Q: What does r²SCAN give for Hf7O48RhV7W5 (P1)?
A: The formation energy is -2.79 eV per atom.

Task: estimate the r²SCAN result for S2Sc3Si (Immm).
Answer: magnetization M 0.00 μB/atom